bare Mo(110) slab, reaction MoCl5 → MoCl4* + Cl* at a full inhibitor layer of acetic acid (bound by AcOH → C2H3O* + O* + ½ H2; 3.9 per nm²), 1.54 nm² cell; optB88-vdW//r2SCAN+rVV10 (remark: not checked against measurements); reaction energy (from the separated reactants to the adsorbed products) -2.85 eV
Si₂N₂O with an amorphous structure, reaction Si-O + NH3 → Si-NH2 + H-O of one molecule with one Si-O bond, at one 1.63 Å bond picked for a low transition state, with the attacked Si bonded to 3 O and 1 N, and the leaving O to 2 Si at an angle of 120° to the bond; rev-vdW-DF2 on r2SCAN+rVV10 geometries (remark: the same calculation in r2SCAN+rVV10 missed its lab check on reaction energies; a learned potential made the glass; the attacked bond doesn't fully break); reaction energy (from the free gas and the empty glass, negative if favourable) -0.24 eV
reaction Ti(N(CH3)2)2(CH3)Cl* + H* → Ti(N(CH3)2)2Cl* + CH4* on Al-terminated Al3Ti(110); RPBE//rev-vdW-DF2 (remark: this method puts whole depositions too far uphill); reaction energy (each species adsorbed separately) -1.21 eV
dissociation of adsorbed NHN into adsorbed NH and adsorbed N on the N-terminated (101̄1) surface of ε-TaN; RPBE//rev-vdW-DF2 (remark: not checked against measurements); reaction energy (each species adsorbed separately) -1.81 eV
the reaction H2O* → OH* + H* on Si/Ti-terminated C54-TiSi2(131) (axes a < b < c); rev-vdW-DF2 (remark: not checked against measurements); reaction energy (each species adsorbed separately) -0.64 eV
a-SiO₂ (4.1 OH/nm²), reaction [C4H7O2]* + HfCl4 → Cl* + [C4H7O2]HfCl3 at a full inhibitor layer of butanoic acid (bound by nPrCOOH + OH* → C4H7O2* + H2O; 3.4 per nm²), 1.45 nm² cell; ωB97M-V//r2SCAN+rVV10 (remark: not checked against measurements; one patch of a glass that a learned potential made; the separated products may be too high; the slab has a lower form); reaction energy (from the separated reactants to the separated products) 0.47 eV
loss of one I atom from adsorbed Al(CH₃)I to the surface, forming Al(CH₃)* and I*, on Al-terminated CuAl₂(001) (θ phase); rev-vdW-DF2 (remark: this method puts whole depositions too far uphill); reaction energy (each species adsorbed separately) 0.19 eV
bare Cu(111), reaction [C4H9O3P]H* + HfCp(NMe2)3 → [C4H9O3P]Hf(C5H5)(NMe2)2* + HNMe2 (HfCp(NMe2)3 = (cyclopentadienyl)tris(dimethylamido)hafnium) at a full inhibitor layer of butylphosphonic acid (bound by BuPO3H2 → PC4H10O3* + ½ H2; 5.4 per nm²), less one molecule per cell,, 1.48 nm² cell; r2SCAN+rVV10 (remark: not checked against measurements; the reference layer relaxed to a lower form); reaction energy (from the separated reactants to the adsorbed products) 0.79 eV
conversion of Al(N(CH₃)₂)2* and IrCl(CO)₃* into Al(N(CH₃)₂)2Cl* and Ir(CO)₃* on aluminum/iridium-terminated IrAl(110); r2SCAN+rVV10//rev-vdW-DF2 (remark: this method puts whole depositions too far uphill); reaction energy (each species adsorbed separately) -0.75 eV
breakdown of CCCCC already adsorbed on Si-terminated NbSi₂(101̄2) into CCCC* and adsorbed C; r2SCAN+rVV10//rev-vdW-DF2 (remark: not checked against measurements); reaction energy (each species adsorbed separately) -0.55 eV
hydroxylated monoclinic ZrO₂(1̄11) with 4.5 bridging OH nm⁻², reaction [C4H10O3P]H* + HfCl4 → [C4H10O3P]HfCl3* + HCl at a full inhibitor layer of butylphosphonic acid (bound by BuPO3H2 + OH* → PC4H10O3* + H2O; 4.5 per nm²), 1.33 nm² cell; rev-vdW-DF2//r2SCAN+rVV10 (remark: not checked against measurements; a chelated product may be lower; the reference layer relaxed to a lower form); reaction energy (from the separated reactants to the separated products) 0.57 eV
loss of one H atom from adsorbed COH to the surface, forming CO* and H*, on Si-terminated Mo₃Si(110); rev-vdW-DF2 (remark: not checked against measurements); reaction energy (each species adsorbed separately) -1.05 eV
bare Ru(0001) slab, reaction [C2H2N3]H* + HfCp(NMe2)3 → [C2H2N3]Hf(C5H5)(NMe2)2* + HNMe2 (HfCp(NMe2)3 = (cyclopentadienyl)tris(dimethylamido)hafnium) at a full inhibitor layer of 1,2,4-triazole (bound by triazole → C2H3N3*; 3.8 per nm²), less one molecule per cell,, 1.57 nm² cell; optB88-vdW//r2SCAN+rVV10 (remark: not checked against measurements; the separated products may be too high); reaction energy (from the separated reactants to the separated products) -0.35 eV
splitting of surface-bound HF into adsorbed fluorine and hydrogen atoms on Si-terminated tetragonal WSi₂(112); optB88-vdW//rev-vdW-DF2 (remark: not checked against measurements); reaction energy (each species adsorbed separately) -2.15 eV
surface reaction SiCl₃CH₃* → SiCl₂CH₃* + Cl* on the Si-terminated MnP-type RhSi(011) surface (axes b < a < c); optB88-vdW//rev-vdW-DF2 (remark: not checked against measurements); reaction energy (each species adsorbed separately) -1.02 eV
the reaction CNH2* → CNH* + H* on Al-terminated RuAl(100); RPBE//rev-vdW-DF2 (remark: not checked against measurements); reaction energy (each species adsorbed separately) -0.40 eV
the reaction CH3CHC(O)CHCHCHCH* → CH3CHC(O)CHCHCHC* + H* on Ir(111); optB88-vdW//rev-vdW-DF2 (remark: not checked against measurements); reaction energy (each species adsorbed separately) 0.05 eV
a-Al₂O₃ (7.2 OH/nm²), reaction O-H* + hexyne → O-(hexyne·H)* (hexyne = 3-hexyne), 1.11 nm² cell; ωB97M-V//r2SCAN+rVV10 (remark: not checked against measurements; includes a surface proton's move; one patch of a glass that a learned potential made; the slab has a lower form); reaction energy (from the separated reactants to the adsorbed products, with the surface annealed) -0.61 eV
a-HfO₂ (6.7 OH/nm²), reaction O-H* + Ru(EtCp)2 → O-Ru(EtCp)* + EtCpH (Ru(EtCp)2 = bis(ethylcyclopentadienyl)ruthenium) at a full inhibitor layer of 3-hexyne (bound by hexyne + H* → C6H11*; 2.5 per nm²), 1.19 nm² cell; rev-vdW-DF2//r2SCAN+rVV10 (remark: not checked against measurements; one patch of a glass that a learned potential made); reaction energy (from the separated reactants to the separated products) 1.81 eV
dissociation of adsorbed CH₃CH(CH₃)N into adsorbed CH₃C(CH₃)N and H on the Ni/Si-terminated NiSi(111) surface; RPBE//rev-vdW-DF2 (remark: not checked against measurements); reaction energy (each species adsorbed separately) 0.03 eV
Si(100)-(2×1), with one Cl on each dimer atom, reaction SiH4 → SiH3* + H* (opening one of the surface's Si-Si bonds), 1.18 nm² cell; optB88-vdW//r2SCAN+rVV10 (remark: not checked against measurements); reaction energy (from the separated reactants to the adsorbed products) 0.49 eV
dissociation of adsorbed CO₂ into adsorbed CO and O on Rh(111); r2SCAN+rVV10//rev-vdW-DF2 (remark: not checked against measurements; the slab's lower magnetic state isn't used); reaction energy (each species adsorbed separately) -1.12 eV
a-WO₃ surface (4.1 OH nm⁻²) representing the native oxide of tungsten, reaction Ru(EtCp)2 → Ru(EtCp)* + EtCp* (Ru(EtCp)2 = bis(ethylcyclopentadienyl)ruthenium), 1.46 nm² cell; HSE06-D3(BJ)//r2SCAN+rVV10 (remark: not checked against measurements; one patch of a glass that a learned potential made); reaction energy (from the separated reactants to the adsorbed products) 0.98 eV
Si₂₈B₆P₄O₇₅ model of BPSG with three B and two P for every 14 Si, reaction Si-O + HF → Si-F + H-O of one molecule with one Si-O bond, at one 1.63 Å bond picked for a low transition state, with the attacked Si bonded to 4 O, and the leaving O to 2 Si at an angle of 126° to the bond; rev-vdW-DF2 on r2SCAN+rVV10 geometries (remark: the same calculation in r2SCAN+rVV10 missed its lab check on reaction energies; the glass is a bond-switching model); reaction energy (from the free gas and the empty glass, negative if favourable) -0.23 eV